1. indium gallium oxide (amorphous, 1 In per 5 Ga), Ga atom (with a share of the trapped electrons; neighbours O at 1.93, 1.98 and 1.98 Å; nearest metal In at 2.66 Å; 1.83 Å from the defect) at an O vacancy (charge 0; the missing O was bonded to 1 In and 2 Ga; nearest metals In at 1.8 Å, Ga at 1.8 Å, Ga at 3.0 Å, Ga at 3.1 Å and Ga at 3.5 Å): LAK on r2SCAN geometries (remark: such values missed their lab check; a learned potential made the glass; the sign means little, as η is near 1) gallium-71 quadrupolar coupling C_Q -24.6 MHz, EFG asymmetry parameter η 0.99